Simulation summary

According to HSE06@PBE, the (100) surface plane of ZnSiO3 (zinc metasilicate) (C2/m) (slab thickness = 11.8 Å) has an IP of 7.7 eV.

According to rev-vdW-DF2, a (110)-oriented film of PbS (lead sulfide) (around 8 angstroms thick, outermost lead swapped out for zinc) has an IP of 5.8 eV.